First-principles data

| Compound | Space group | System | Theory | Remark | Electron effective mass [m0] |
|---|---|---|---|---|---|
| CAuClSe | Cmcm, no. 63 | -1.5% equibiaxial strain in (010), other strain components zero | HSE06+D3 | - | 0.79 |
| Ga2Se2Te | I4_1md, no. 109 | +1.5% equibiaxial strain in (001), other strain components zero | HSE06 | - | 0.19 |
| CrCsSe2 | R-3m, no. 166 | - | WC | doubtful | 0.50 |
| Ba3SrO4 | Amm2 | - | HSE06 | - | 0.46 |
| Ag2BiSbS2Cl4 | Amm2 | - | BEEF-vdW | - | 0.39 |
| C4H10F4SnS2 | P21/c | - | rVV10 | - | 3.02 |
| LiBaSeF | P4/nmm, no. 129 | - | r2SCAN | - | 0.62 |
| C4Te6 | P2_1/c, no. 14 | - | PBEsol+D3(BJ) | - | 0.62 |
| montroydite (mercury oxide) | Pnma, no. 62 | uniaxial [010] strain of -0.8% | r²SCAN+D3(BJ) | - | 1.20 |
| calcium carbodiimide (CaCN2) | P6_3/mmc, no. 194 | - | r2SCAN | - | 0.60 |
| GaIn2Sc2N5 | R3m, no. 160 | at 10 GPa | PBEsol | - | 0.49 |
| H4MnP3NS6 | R3, no. 146 | - | PBEsol | doubtful | 1.28 |